DFT (r2SCAN) predicts that BaMg5Tl2 [Immm] has an average volume per atom of 28 Å^3/atom.